compound & system & theory & remark & ¹⁷O QCC (C_Q) [MHz] \\
\hline
amorphous InGaZnO4 (a-InGaZnO4) & O atom (bonded to 1 In, 1 Ga and 1 Zn; 3.11 Å from the defect) at interstitial H (charge -1; as H on metal; nearest metals Zn at 1.7 Å, Ga at 1.7 Å, Zn at 2.7 Å, Ga at 3.2 Å and Ga at 3.2 Å) & HSE06 on r2SCAN geometries & such values missed their lab check; a learned potential made the glass; usually not the lowest form at this charge & 5.22 \\